ωB97M(2)//ωB97M-V predicts that the gas-phase reaction Se(OtBu)2 + NH3 → Se(NH2)(OtBu) + tBuOH (remark: not checked against measurements; the barrier from the reactants' complex may be much higher) has an activation enthalpy at 298 K (one step, from separated reactants) of 155.0 kJ/mol.
r²SCAN+rVV10 predicts that the SrMoO₃(001)/wz-AlN(0001)/SrMoO₃(001) heterostructure in short circuit with SrO electrode termination at both interfaces (8 cation planes thick, cubic perovskite SrMoO3 strained to fit the film, single domain, at the interface that the polarization points away from) (remark: not checked against measurements; an electrode reconstructed; an interface reacted) has an areal density of contacts from the film's N to the electrode's Sr of 22.7 per nm², a shortest length of contacts from the film's N to the electrode's Sr of 2.55 Å, a mean length of contacts from the film's N to the electrode's Sr of 2.81 Å, an areal density of contacts from the film's Al to the electrode's Sr of 16.0 per nm², a shortest length of contacts from the film's Al to the electrode's Sr of 2.91 Å and a mean length of contacts from the film's Al to the electrode's Sr of 3.22 Å.
r²SCAN+rVV10 predicts that one Ag atom on unsupported 1H-MoS₂ monolayer at 6% biaxial tensile strain with a closest pair of S vacancies split between the two faces (remark: not checked against measurements; leaving the opening costs more) has a barrier to pass through the sheet from where it lands of 0.82 eV.
TASK gives defect complex V_O + 2 H near the heterointerface of an amorphous HfO₂ film on amorphous In₂O₃ (at a depth of 2.4 Å in amorphous In₂O₃ from interface 1) (remark: one site in one model; shallow levels aren't counted; the passivant doesn't stay bonded at the defect; a nearby site is lower; a lower state of another sort isn't counted) a stable charge with the Fermi level at the VBM of amorphous In2O3 of 4 e and a stable charge with the Fermi level at the CBM of amorphous In2O3 of 2 e.
PBE0-D3(BJ)//ωB97X-D3(BJ) gives the gas-phase dissociative electron attachment e⁻ + PCl2(SMe) → PCl2 + SMe⁻ (remark: not checked against measurements) a thermochemical threshold energy at 0 K of 0.92 eV.
r2SCAN gives Ar interstitial migration in monoclinic hafnium(IV) oxide (P2₁/c, monoclinic) (path: the lowest for long-range travel within one plane, charge 0) (remark: not checked against measurements) a lowest principal value of the saddle's elastic dipole less the ground state's orientation average (positive if it expands the crystal) of -1.5 eV, a middle principal value of the saddle's elastic dipole less the ground state's orientation average (positive if it expands the crystal) of 14.8 eV and a highest principal value of the saddle's elastic dipole less the ground state's orientation average (positive if it expands the crystal) of 27.3 eV.
r²SCAN+rVV10 gives triethylaluminium adsorbed on a full inhibitor layer of aniline (bound by aniline → C6H6N* + ½ H2; 2.6 per nm²), less one molecule per cell, on Mo(110) (clean surface) (surface cell area 1.54 nm²) (remark: not checked against measurements) a molecular adsorption energy (negative if bound) of -2.23 eV.
HSE06-D3(BJ)//r²SCAN+rVV10 predicts that the reaction N-[C4H8O]* + Hf(OtBu)4 → N-Hf(OtBu)3* + [C4H8O]OtBu* (Hf(OtBu)4 = tetrakis(tert-butoxo)hafnium) at a full inhibitor layer of butanal (bound by butanal → C4H8O*; 0.9 per nm²) on NH₂/NH-terminated amorphous Si₃N₄ (4.3 NH₂/nm², 4.3 NH/nm²) (surface cell area 1.16 nm²) (remark: not checked against measurements; a higher saddle may lie on the way; an unconfirmed saddle; crowded by its periodic images; its edge-sharing tetrahedra may be unusually reactive; one patch of a glass that a learned potential made; the slab has a lower form) has an activation barrier (from the adsorbed state) of 2.95 eV.
RPBE//rev-vdW-DF2 gives BH₂I* dissociation to BHI* + H* at the (111) surface of copper (remark: only an estimate, as no saddle converged; a reactant or product has no intact minimum) an energy of the transition state relative to the gas-phase reactant of 0.16 eV.
PBEsol (partly with r²SCAN force constants) + T-matrix and Boltzmann transport predicts that P on Ge's site in diamond-cubic Ge (Fd-3m) (charge +1, no free-carrier scattering, 1e20 defects/cm³) (remark: the same calculation in r2SCAN missed its lab check on dopants that give free carriers; the host's gap nearly or wholly closes in this functional) has a mean phonon-defect scattering rate from the force-constant change alone (0.5 THz) of 0.0011 ns⁻¹, a mean phonon-defect scattering rate from the force-constant change alone (1 THz) of 0.024 ns⁻¹, a mean phonon-defect scattering rate from the force-constant change alone (1.5 THz) of 0.32 ns⁻¹, a mean phonon-defect scattering rate from the force-constant change alone (2 THz) of 6.5 ns⁻¹, a mean phonon-defect scattering rate from the force-constant change alone (3 THz) of 14 ns⁻¹ and a mean phonon-defect scattering rate from the force-constant change alone (4 THz) of 1.6 ns⁻¹.
r²SCAN+rVV10 gives polar orthorhombic (Pca21) HfO2 with Sc on 6.25% of the cation sites and compensating vacancies on 1.56% of the O sites ((111) film at +1% biaxial strain, one quasi-random Hf30Sc2O63 cell, single domain, axis 1 the long one and 3 along the polarization as counted from fluorite) (remark: not checked against measurements) a piezoelectric constant e33 of -1.14 C/m², a piezoelectric constant e31 of -1.70 C/m², a piezoelectric constant e32 of -1.39 C/m², a piezoelectric constant e15 of -0.26 C/m² and a piezoelectric constant e24 of 0.62 C/m².
r2SCAN gives an O atom (bonded to 2 In and 1 Ga; 3.68 Å from the defect) at an O vacancy holding one H (charge -1; as H on metal; the missing O was bonded to 1 Ga and 3 Zn; nearest metals Zn at 2.0 Å, Ga at 2.0 Å, In at 2.1 Å, Zn at 2.8 Å and Ga at 2.9 Å) in a-InGaZnO₄ model prepared by cooling at 3 K/ps (remark: such values missed their lab check; a learned potential made the glass; metals trap two of the electrons, and in HSE06 such forms are almost never as stable as charge +1) a quadrupole coupling C_Q of ¹⁷O of 2.40 MHz and a field-gradient asymmetry η of 0.18.
harmonic transition-state theory on RPBE//rev-vdW-DF2 gives the reaction Ir(acac)3* → Ir(acac)2* + acac* on Si-terminated IrSi(011) (axes b < a < c) (acac: acetylacetonate) (remark: DFT didn't follow the whole path) a log10 of the backward rate constant in s⁻¹ (300 °C, per site at unit coverages) of -22.8 and a log10 of the reaction probability per collision from the gas (300 °C) of -27.1.
r²SCAN + Boltzmann transport with a constant mean free path predicts that tetragonal LaMgSi₂ (I4₁/amd, tetragonal) (r2SCAN-relaxed structure) (remark: this method missed its lab check; the bands' parts of the mean Hall coefficient nearly cancel, so unequal scattering could change even its sign; so anisotropic that a polycrystal's value can lie far from the mean) has an ordinary weak-field Hall coefficient at 295 K (negative if electron-like) (field along a) of -2.37 ×10⁻¹⁰ m³/C, an ordinary weak-field Hall coefficient at 295 K (negative if electron-like) (field along c) of -3.09 ×10⁻¹⁰ m³/C and an ordinary weak-field Hall coefficient at 295 K (negative if electron-like) (averaged over directions) of -2.61 ×10⁻¹⁰ m³/C.
PBEsol ΔSCF on r²SCAN+rVV10 geometries gives a C atom (in C5H9N2, which has no bond to the surface; bonded to H, C and N; one of 2 alike) of reacted 1,3-dimethylimidazol-2-ylidene (turned into C5H9N2 (with H from the slab, with no bond to the surface)) on SiO₂(101) (α-cristobalite, single SiOH: 4.9 nm⁻²) (areal coverage of 0.61 per square nanometer) (remark: its lab check passed, but had no case like this; other products may be lower) a core-level C 1s binding energy (from the vacuum level of the adsorbate-free surface, calibrated to one measured line) of 292.17 eV.
HSE06 gives free-standing GaSe monolayer with an Au adatom (remark: not checked against measurements) a formation energy when neutral (from fcc Au) of 2.50 eV.